Computed values

monoclinic HfO2(-111) fluorinated to 18.3 F atoms/nm², C atom (bonded to 3 H and N; one of 8 alike) of intact adsorbed Zr(NMe2)4, coverage 0.76 per nm² by HSE06 ΔSCF on r2SCAN+rVV10 geometries (remark: not checked against measurements; the surface is metastable, as it has a lower form; a bond of the surface opens) -> C 1s CLS relative to gas-phase Zr(NMe2)4 reference (C bonded to 3 H and N, mean over 8 atoms) 1.40 eV
(101) surface of α-cristobalite SiO2 with a single-silanol density of 4.9 nm⁻², C atom (in a molecule with no bond to the surface; bonded to 3 H and Si; one of 3 alike) of intact adsorbed SiMe3(NH2), coverage 0.61 per nm² by HSE06 ΔSCF on r2SCAN+rVV10 geometries (remark: not checked against measurements) -> core-level C 1s binding-energy shift (relative to C bonded to 3 H and Si in gaseous SiMe3(NH2)) 0.01 eV